First-principles data

| crystal | case | method | remark | log10 of the Eyring rate per bond in s⁻¹ (80 °C, 1 mol/L of etchant) |
|---|---|---|---|---|
| Si(OH)3-Si(GeH3)3/HF2⁻ etch reaction (SiGe cluster model, Si-Si bond breaking, aqueous) | associative attack at 1 molar etchant, with 3 more water molecules included explicitly | PBE0-D3(BJ)/SMD//B3LYP-D4 | this method missed its lab check; the change with temperature is unreliable | 3.1 |